Task: estimate the PBEsol result for Rb2CdF4 (I4/mmm).
Answer: elastic constant C13 25.94 GPa, elastic constant C33 73.95 GPa, elastic constant C44 12.51 GPa, Poisson's ratio (Hill average) 0.323, longitudinal speed of sound in a polycrystal 3.780 km/s and transverse speed of sound in a polycrystal 1.932 km/s

Q: What does PBEsol give for CuPd2 (I4/mmm, No. 139)?
A: The elastic constant C13 is 171.0 GPa, the elastic constant C33 is 219.4 GPa, the elastic constant C44 is 96.89 GPa, the Poisson's ratio (Hill average) is 0.357, the longitudinal speed of sound in a polycrystal is 4.903 km/s and the transverse speed of sound in a polycrystal is 2.312 km/s.